Q: What does r²SCAN+rVV10 give for 2H-LaBr2 (at 300 kelvin)?
A: The median speed (heat carriers along the best direction) is 1.4 km/s and the median lifetime (heat carriers along the best direction) is 15 ps.

Q: What does r2SCAN give for BaSiTeO6 (P-31c) (at 600 K)?
A: The median speed (heat carriers along the worst direction) is 2.3 km/s and the median lifetime (heat carriers along the worst direction) is 7.4 ps.

Q: What does r²SCAN+rVV10 give for monoclinic GeAs (at 600 kelvin)?
A: The median speed (heat carriers along the worst direction) is 0.84 km/s and the median lifetime (heat carriers along the worst direction) is 28 ps.

Task: estimate the r2SCAN result for orthorhombic YMoN3 (#40) (at 600 kelvin).
Answer: median speed (heat carriers along the worst direction) 2.5 km/s and median lifetime (heat carriers along the worst direction) 4.5 ps